Computed values

crystal & space group & functional & colour CIELAB (L*) & colour CIELAB (a*) & colour CIELAB (b*) & colour CIELAB (C*) \\
\hline
Sc6GeAs5 & C2/m & r²SCAN & 68 & -1 & -1 & 2 \\